DFT results

| formula | symmetry | system | measured | functional | result |
|---|---|---|---|---|---|
| Ga2AlTe3 | C2/m, monoclinic | - | - | HSE06 | theoretical Eg^dir 1.99 eV |
| CuInSeS | I2_12_12_1, orthorhombic | - | - | Boltzmann equation in the hybrid HSE06 | wave-like tunneling fraction of κL at room temperature from the Boltzmann transport equation with HSE06 1.89 %; κL,max/κL,min at room temperature (HSE06, BTE) 1.07; phonon thermal conductivity κph in the direction where it is lowest, from the Boltzmann equation with HSE06 at room temperature 5.49 W/mK; avg. phonon linewidth/frequency (300 K, BTE, HSE06) 2.82 %; average lattice thermal conductivity at room temperature (HSE06) 5.66 W/mK |
| SrInAs | P4/nmm, tetragonal | - | - | r²SCAN+rVV10 | net spin moment 0.00 μB per atom |
| Ti2NbSb(001) surface | P4/mmm, tetragonal | - | - | PBEsol | workfunction 4.87 eV |
| LuGaO3(10-10) surface | P6_3cm, hexagonal | - | - | r2SCAN | surface energy σ 1.25 J/m2 |
| α-tin monosulfide | - | - | density 5.08 g/cm³ (288 to 298 K) | optB88-vdW | crystal density 4.94 g/cc; energy relative to competing phases -128 meV/atom |
| AgMg2InSe4 | Pmn2_1, orthorhombic | temperature: 300 | - | Boltzmann equation in PBEsol | PBEsol-BTE ⟨κ_lat⟩ at room temperature 1.69 W/mK; lattice thermal conductivity along the least conductive direction at room temperature (BTE, PBEsol) 1.48 W/mK; lattice thermal conductivity anisotropy κ_max/κ_min at room temperature (PBEsol, BTE) 1.24; mean relative phonon linewidth at room temperature (BTE, PBEsol) 2.29 %; relative contribution of phonon coherences to the lattice thermal conductivity at room temperature (BTE, PBEsol) 6.27 % |
| Ca2GaIrO6 | P2_1/c, monoclinic | - | - | r2SCAN | crystal density 6.50 g/cc; energy relative to competing phases 29 meV/atom; energy of cohesion 5.28 eV per atom |
| M′-type samarium tantalate | - | - | - | r2SCAN | heat of formation -3.54 eV per atom |
| Mg4Ir7As6 | Im-3m | - | - | r2SCAN | second-largest principal plasma energy ħω_p as a fraction of the largest 1; solar absorptance of a flat surface 53 %; T_vis (daylight, 10 nm thick film) 23 %; quasi-static Q_LSPR (−ε1/ε2) at 300 nm 0.00; reflectivity R(λ = 300 nm) 41 %; difference in %R between polarizations (λ = 300 nm) 0 points |
| BeZnSi2P4 | I-42m, tetragonal | - | - | Boltzmann equation in the hybrid HSE06 | wave-like tunneling fraction of κL at room temperature from the Boltzmann transport equation with HSE06 0.24 %; κL,max/κL,min at room temperature (HSE06, BTE) 1.16; phonon thermal conductivity κph in the direction where it is lowest, from the Boltzmann equation with HSE06 at room temperature 44.10 W/mK; avg. phonon linewidth/frequency (300 K, BTE, HSE06) 0.36 %; average lattice thermal conductivity at room temperature (HSE06) 48.8 W/mK |
| TiO (titanium monoxide) | Fm-3m, cubic | - | - | PBEsol | G 70 GPa; modulus of elasticity in tension 193 GPa |